| Crystal | Symmetry | Case | measured | Theory | Remark | Result |
|---|---|---|---|---|---|---|
| ZnMgSeTe | Pmm2, no. 25 | - | - | WC | - | lowest optical phonon at the zone centre (negative if imaginary) 49.91 cm⁻¹ |
| SnMg2Se3 | Immm, no. 71 | - | - | PBE | - | energy of formation -0.92 eV/atom |
| Hf4CN3 | Pm-3m | at 7.5 GPa | - | PBEsol | doubtful | elastic Debye temperature 553.6 K |
| L11 PtCu | R-3m | +0.5% biaxial strain in the (0001) plane | - | PET-OMAD-S (machine-learned potential) | - | energy relative to the unstrained cell 0.787 meV/atom; mean in-plane stress, positive in tension 1.854 GPa |
| LuGaN2 | R-3m | - | - | PBEsol | doubtful | theoretical band gap 1.75 eV |
| Re4S3Se3Te2 | P3m1, no. 156 | - | - | MACE-MPA-0 (machine-learned potential) | doubtful: it includes the strain energy of another functional's geometry | energy of formation -0.09 eV/atom |
| Ca2MoFeSi2 | P-4m2 | at 6 GPa | - | SevenNet-0 (machine-learned potential) | - | volume 18.2 Å³/atom |
| TiSSe | - | 2D form | - | GFN1-xTB (tight binding) | - | mean in-plane Young's modulus of the sheet 41.62 N/m |
| CoSc3BC3 | Cm, no. 8 | +1.5% uniaxial strain along [100] | - | PBE | - | volume 11.7 Å³/atom |
| high quartz (SiO2) | - | +4.5% uniaxial strain along [1-100] | unstrained SiO2 (quartz, P3121): band gap = 9.0 eV (approximate) | HSE06 | - | theoretical band gap 7.20 eV |
| Ga2BP3 | Imm2 | +3% biaxial strain in the (001) plane | - | PBEsol | - | longest distance from Ga to its first shell of neighbours 2.382 Å; strain normal to the (001) plane -2.249 % |
| B2 CoAl | Pm-3m | - | - | PBE | - | volume 11.7 Å³/atom |